Simulation summary

formula; case; method; remark; maximum Ru–Cl bond distance in the adsorbate [angstrom]
RuCl2(CO)3 adsorbed on Ru/Si-terminated CsCl-type RuSi(110) precovered with 16.5 Ru per nm²; 0.97 nm² cell; rev-vdW-DF2; "the program warned about an electronic state; an adsorbed state may be short-lived; it may split as it lands"; 2.75